DFT results

A C atom (in C10H18HfNO; bonded to 3 H and C; one of 2 alike) of the adsorbed product of the step O-Hf(C5H5)(NMe2)2* + iPrOH → O-Hf(C5H5)(NMe2)(OiPr)* + HNMe2 (earlier: HfCp(NMe2)3 binds at O-H and loses NMe2 as HNMe2) on (101) surface of α-cristobalite SiO2 with a single-silanol density of 4.9 nm⁻² (surface coverage 0.61 nm⁻²) was studied in r2SCAN+rVV10 (remark: the product may have lower forms), where its C–H bond length equals 1.09 Å, its C-C bond distance equals 1.52 Å and its z − z(top heavy atom of the adsorbate-free surface) equals 1.3 Å.

Within ωB97M-V//r2SCAN+rVV10, the reaction Ga(CF3COO)* + CF3COOH(g) → Ga(CF3COO)2* + H* (on O) at a top Ga atom (originally bonded to 3 O) on bare β-Ga2O3(010) (1.37 nm² cell) (remark: not checked against measurements; a state may be metastable; the surface is metastable, as it has a lower form) is found to have a reaction energy for uptake of the ligand of -3.18 eV.

Within HISS, a-Ga-Zn-O (Ga:Zn = 5:1) containing an O_i defect (at the position where it settles into a peroxide moiety at charge 0, one O bridging Ga atoms at 1.93 and 1.95 Å, the other bridging Ga atoms at 2.02 and 2.04 Å) (remark: a learned potential made the glass; not checked against measurements, and a related check on crystals missed; one site in one model; includes a lasting rearrangement of the glass) is found to have a (0/2-) level's depth below the conduction band minimum of 2.25 eV and a (0/2-) level relative to the valence band maximum of 2.00 eV.

Within scalar-relativistic MP2, a pair of neutral Cl and Pt atoms in vacuum (lowest state found, referenced to the free atoms) (remark: not checked against measurements; lacks spin-orbit coupling, which matters here) is found to have a V(r = 1 Å) of 132.2 eV, a V(r = 1.1 Å) of 80.61 eV, a V(r = 1.2 Å) of 49.03 eV, a V(r = 1.3 Å) of 29.18 eV, a V(r = 1.4 Å) of 16.51 eV and a V(r = 1.5 Å) of 8.402 eV.

One N atom captured by the Ta monovacancy in TaC (Fm-3m, cubic) (5 Ta neighboring N, with off-lattice displacement of host C) was studied in PBEsol on rescaled r2SCAN geometries (remark: not checked against measurements), where its interstitial N–vacancy binding energy without zero-point correction (positive = attractive) equals 3.53 eV and its zero-point-corrected vacancy binding energy E_bind of interstitial N (ZPE from r2SCAN, positive when binding is favorable) equals 3.58 eV.

Within r2SCAN, a-In-Zn-O (In:Zn = 1:5) containing an H_i defect (mean of the samples) (remark: a learned potential made the glass; the activation energy is too high, to judge by measurements) is found to have a percolation barrier for migration, referenced to the deepest site, charge +1 of 1.16 eV.

Cl on O's site in amorphous InGaZnO4 (cooled at 270 K/ps) (at an O site originally bonded to Ga at 1.87 Å, Zn at 2.03 Å, Zn at 2.05 Å, In at 2.26 Å, Fermi level at the conduction band minimum, against ½Cl2 and ½O2) was studied in r2SCAN (remark: a learned potential made the glass; not checked against measurements; one site in one model; in a larger cell the conduction band may take its electrons; includes a lasting rearrangement of the glass), where its formation energy in charge state -1 equals 2.27 eV.

HfCl4 adsorbed on a full inhibitor layer of butyl(dimethylamino)dimethylsilane (bound by SiMe2(nBu)(NMe2) → SiC8H20N* + ½ H2; 2.0 per nm²) on clean W(110) surface (lateral cell area: 1.48 nm²) was studied in transition-state theory on optB88-vdW//r2SCAN+rVV10 (remark: not checked against measurements; with estimated vibrations), where its log10 of the molecular desorption rate constant in s⁻¹ at 150 °C equals 10.8, its log10 of the molecular desorption rate constant in s⁻¹ at 250 °C equals 11.9 and its log10 of the molecular desorption rate constant in s⁻¹ at 350 °C equals 12.6.

Within LDA, wurtzite-type AlN with calcium substituted on 8.33% and silicon on 8.33% of the cation sites ((0001) film, εxx = εyy = -3%, single SQS cell (Al40Ca4Si4N48), single ferroelectric domain) (remark: the same calculation in r2SCAN+rVV10 missed its lab check) is found to have a d33,eff of a clamped film along the film normal of 2.72 pm/V.

Within r2SCAN (VASP), hcp Ru (P63/mmc) (remark: not checked against measurements) is found to have a SF, summed over both spins of 66.0 Å⁻², a vF (Fermi-surface average) of 7.57 ×10⁵ m/s and an electronic density of states at the Fermi energy, N(EF) of 0.769 states/(eV atom).

Within optB88-vdW//rev-vdW-DF2, the surface step cyclo[CH2CHCHCHCHCHCHCH]* → cyclo[CCHCH2CHCHCHCHCH]* + H* on the Al-terminated θ-CuAl2(001) surface (remark: not checked against measurements) is found to have a ΔE of reaction with adsorbates at infinite separation of 0.35 eV.

A magnesium interstitial defect in hexagonal GaN was studied in HSE06, where its shortest Mg–N bond length, q = +2 equals 2.03 Å.

Within PBEsol, tetragonal (P42/nmc) HfO2 doped with 6.25 at.% Si (cation basis) (epitaxially strained to the (001) plane of the polar phase at -2% biaxial strain, in its own lowest-energy orientation, single Hf30Si2O64 SQS) (remark: not checked against measurements; the tetragonal cell is distorted, and is tetragonal only on average) is found to have a mean electronic dielectric constant of 4.98.

Within RPBE//rev-vdW-DF2, adsorbed CH3CHCH2 on ε-TaN(10-11) (N termination) (remark: the same calculation in rev-vdW-DF2 missed its lab check on binding energies) is found to have an adsorption Gibbs free energy ΔG_ads(T, p) at T = 200 °C and p = 10 Pa, harmonic approximation of 0.40 eV, an adsorption Gibbs free energy ΔG_ads(T, p) at T = 300 °C and p = 10 Pa, harmonic approximation of 0.68 eV and an adsorption Gibbs free energy ΔG_ads(T, p) at T = 400 °C and p = 10 Pa, harmonic approximation of 0.96 eV.

gaseous InF3(PMe3) (name: trifluoro(trimethylphosphine)indium) was studied in binary-encounter-Bethe (BEB) theory on Hartree-Fock orbitals with an ωB97M-V threshold (remark: not checked against measurements), where its maximum of the total ionization cross section σ_ion(E) for electron collisions equals 16.7 Å² and its peak position of the electron-impact ionization cross section equals 93 eV.

Within r2SCAN, missing O atom with N added, near the boundary of amorphous Al2O3 on amorphous InGa3Zn2O8 (0.3 Å into the a-InGa3Zn2O8 from interface 1) (remark: one site in one model; not checked against measurements) is found to have a N binding energy at fixed charge state q = +1 (free-atom reference, positive = bound) of 3.29 eV and a N binding energy at fixed charge state q = 0 (free-atom reference, positive = bound) of 3.64 eV.

Within r2SCAN, a Ga atom (bonded to 4 O; 2.70 Å from the defect) at interstitial H (charge +1; as a hydroxyl; nearest metals Ga at 2.5 Å, Ga at 2.5 Å, Ga at 2.7 Å, Ga at 2.8 Å and Ga at 3.1 Å) in a-In-Ga-O (cation ratio In:Ga = 1:5) (remark: such values missed their lab check; a learned potential made the glass) is found to have a C_Q(⁷¹Ga) of -16.7 MHz and a ηQ of 0.34.

Within LAK on r2SCAN geometries, an O atom (bonded to 2 In and 1 Zn; 3.91 Å from the defect) at interstitial H (charge +1; as a hydroxyl; nearest metals In at 2.6 Å, In at 2.6 Å, In at 2.7 Å, Ga at 2.8 Å and Ga at 2.9 Å) in amorphous InGaZnO_x (In/Ga/Zn molar ratio 3/1/2) (remark: such values missed their lab check; a learned potential made the glass; the sign means little, as η is near 1) is found to have an electric quadrupole coupling constant C_Q of the O-17 nucleus of -4.27 MHz.

Within HSE06, As on Mg's site in MgO (Fm-3m) (with the pure elements as reservoirs) (remark: not checked against measurements) is found to have a formation energy with the Fermi level at midgap of 6.28 eV, a stable charge state q at midgap EF of 1 e, an E_f(q = +3, EF = E_VBM) of -2.11 eV, an E_f(q = +1, EF = E_VBM) of 3.02 eV, an E_f(q = 0, EF = E_VBM) of 8.35 eV and an E_f(q = -1, EF = E_VBM) of 14.02 eV.

The reaction HfCpCl3 → Hf(C5H5)Cl2* + Cl* (HfCpCl3 = trichloro(cyclopentadienyl)hafnium) on bare Cu(111) (0.88 nm² cell, gas at 10 Pa) was studied in transition-state theory on optB88-vdW//r2SCAN+rVV10 (remark: r2SCAN+rVV10 missed its lab check on sticking probabilities), where its Arrhenius activation energy at 250 °C, relative to the adsorbed state equals 0.09 eV, its decadic logarithm of the rate coefficient in s⁻¹ for reaction out of the adsorbed state at 250 °C equals 11.7, its log10 of the reverse rate constant in s⁻¹ at 250 °C equals 10.7 and its log10(r_fwd / s⁻¹) per site at 250 °C, reverse reaction neglected equals 3.8.

the reaction Co(CH2CHCH2)(CO)3(g) + SiH3CH3(g) → CoSi(s) + C2H4(g) + C2H2(g) + 3 CO(g) + 5/2 H2(g) was studied in ωB97M(2) with measured sublimation enthalpies and rev-vdW-DF2's formation energy of the solid (remark: the same calculation in ωB97M-V missed its lab check), where its ΔHr at 298 K equals 5.37 eV.

Within ωB97M-V//r2SCAN+rVV10, the ligand transfer F* + SiCl4 → Cl* + SiFCl3, which hands Cl to the added Al atom (originally bonded to 5 F; already with 2 Cl in place of as many F) on defective α-AlF3(01-12) surface with one AlF3 added as an ad-unit (lateral cell area of 1.92 nm²) (remark: not checked against measurements; a state may be metastable) is found to have an overall reaction energy for the lowest-energy surface structure found, separated reactants to separated products of -0.13 eV.

The indium–tin complex (In_{Si}–Sn_{Si}) in diamond cubic Si (charge 0, spin 1/2, about C3v symmetry, nucleus: Si with 3 Si at 2.33 to 2.35 Å and 1 In at 2.51 Å, 4.14 Å from the atom with the most spin, mean of 3 alike) was studied in PBEsol on HSE06 geometries (remark: the isotropic part lacks core polarization), where its Si-29 contact hyperfine constant equals -0.77 MHz and its ²⁹Si anisotropic HFCC A_aniso (A∥ = A_iso + 2A_aniso) equals -3.35 MHz.

the gas-phase ion-pair formation e⁻ + Hacac → CH3CCHC(O)CH3⁺ + OH⁻ + e⁻ (parent molecule: acetylacetone (enol)) was studied in B2GP-PLYP-D3(BJ)//ωB97X-D3(BJ) (remark: not checked against measurements), where its thermodynamic threshold energy at 0 K equals 10.82 eV.

Within ωB97M-V//ωB97X-D3(BJ), Sn(NCO)3⁻ formation through loss of neutral NCO in DEA to gaseous Sn(NCO)4 (remark: not checked against measurements) is found to have a thermodynamic threshold energy at 0 K of -0.82 eV.

gaseous ZnMe(CH2tBu) (name: methyl(neopentyl)zinc) was studied in B2GP-PLYP-D3(BJ)//ωB97X-D3(BJ) (remark: not checked against measurements), where its adiabatic IP equals 8.25 eV.

antimony on the nitrogen site in freestanding monolayer h-BN was studied in r2SCAN+rVV10 with spin–orbit coupling (remark: the conduction band edge is a weakly bound state; such values missed their lab check), where its (+/0) level's depth below the conduction band minimum equals 5.58 eV and its (0/-) level's depth below the conduction band minimum equals 0.33 eV.

the reaction Rh(C2H4)(Cp)* → Rh(C2H4)* + (Cp)* on Al/Rh-terminated RhAl(110) was studied in RPBE//rev-vdW-DF2, where its intrinsic activation energy of the surface step, from the adsorbed reactant equals 0.27 eV.

Within HSE06 at r2SCAN's lattice, the silicon–hydrogen complex (Si_{In}–H_{i}) in c-In2O3 (defect charge +2, C1 point symmetry) is found to have a d(H–O) at the defect of 0.979 Å, a d(H···O) from the defect H to the closest acceptor it faces of 1.744 Å and an average distance between the defect Si atom and 4 neighboring O atoms of 1.684 Å.

An O atom (neighbours Ga at 1.84 Å (which has 3 O), Zn at 1.94 Å (4 O), In at 2.07 Å (5 O); 2.95 Å from the defect) at an O vacancy holding one H (charge 0; as H on metal; the missing O was bonded to 3 Ga; nearest metals Ga at 1.8 Å, Ga at 1.8 Å, Ga at 2.0 Å, Ga at 3.5 Å and Zn at 3.5 Å) in amorphous In-Ga-Zn oxide (In:Ga:Zn = 1:3:2) was studied in r2SCAN (remark: not checked against measurements; a learned potential made the glass; it may ionize in a larger cell; this form is never the stable one in HSE06), where its isotropic component of the ¹⁷O hyperfine tensor equals -51.1 MHz, its oxygen-17 principal hyperfine parameter A of smallest magnitude equals -42.3 MHz, its principal ¹⁷O hyperfine coupling constant of intermediate magnitude equals -42.5 MHz and its largest-magnitude principal component of the oxygen-17 hyperfine interaction equals -68.6 MHz.

Within ωB97M-V/C-PCM//B3LYP-D4, the SiHF2-GeH3 + HO2⁻ reaction in aqueous solution (Si–Ge bond oxidation, SiGe cluster model) (multistep oxidation in 1 M etchant with 3 extra explicit solvent waters) (remark: this method missed its lab check) is found to have a relative Gibbs energy of the pre-reactive complex (25 °C, separated reactants as zero) of 16.9 kJ mol⁻¹, a ΔGIM relative to the sum of the isolated reactants (adduct intermediate, T = 25 °C) of -62.6 kJ mol⁻¹, a ΔG‡ of TS2 measured from the separated reactants at 25 °C (Ge–O formation with Si–Ge and O–O scission and H transfer) of -24.2 kJ mol⁻¹ and a relative Gibbs energy of the post-reaction complex (25 °C, separated reactants as zero) of -526.6 kJ mol⁻¹.

the gas-phase reaction GeCl(NMe2)3 → Ge(NMe2)3 + Cl was studied in a collision-limit estimate on ωB97M(2)//PBE0-D3(BJ) (remark: not checked against measurements), where its upper bound on log10(k∞/s⁻¹) at 200 °C equals -29.1, its upper bound on log10(k∞/s⁻¹) at 300 °C equals -21.1 and its upper bound on log10(k∞/s⁻¹) at 400 °C equals -15.4.